With r²SCAN, we obtain for La2Pd2PSbO2 (P4mm) a volume of 19.3 Å3/atom.

Calculations on Ag2CdSiTe4 (I-42m) (on the lattice of Ag2CdGeTe4) with r²SCAN yield a mean nearest-neighbor separation of 2.659 Å and an average nearest-neighbor distance at the 4-coordinate Si site of 2.554 Å.